{"compound": "reaction MoO2(acac)2* → MoO2(CH3C(O)CC(CH3)O)(acac)* + H* on Mo(110)", "system": "acac: acetylacetonate", "method": "harmonic transition-state theory on optB88-vdW//rev-vdW-DF2", "remark": "the same calculation in rev-vdW-DF2 missed its lab check on barriers; close to its periodic image, so may depend on the cell's size", "300 °C reverse rate constant per site at unit coverages, log10(k/s⁻¹)": -1.1}
{"compound": "surface dissociation step Al(C2H5)2I* + * → Al(C2H5)2* + I* on Al/Sc-terminated Al3Sc(111)", "method": "harmonic transition-state theory on optB88-vdW//rev-vdW-DF2", "remark": "the same calculation in rev-vdW-DF2 missed its lab check on barriers; no saddle, as the path falls straight to the products", "300 °C reverse rate constant per site at unit coverages, log10(k/s⁻¹)": 11.3, "log10 of the reactive sticking probability at 300 °C": 0.0}